LAK on r²SCAN geometries run on amorphous In-Ga-Zn oxide (In:Ga:Zn = 3:2:1), O atom (bonded to 4 In; 3.88 Å from the defect) at an O vacancy holding one H (charge -1; as H on metal; the missing O was bonded to 2 In and 2 Ga; nearest metals Ga at 2.0 Å, In at 2.1 Å, In at 2.2 Å, Ga at 2.2 Å and In at 3.5 Å) (remark: such values missed their lab check; a learned potential made the glass; metals trap two of the electrons, and in HSE06 such forms are almost never as stable as charge +1) finished: C_Q(¹⁷O) = 1.56 MHz